First-principles data

According to HSE06, a (110)-oriented film of ZrTaRu (about 11 Å thick) has a calculated electronic band gap of 0.00 eV. According to HSE06, a (1 0 0)-oriented surface of tetragonal BaZnTiSe4 in P4/nbm (8.1 Å film) has a calculated electronic band gap of 2.76 eV.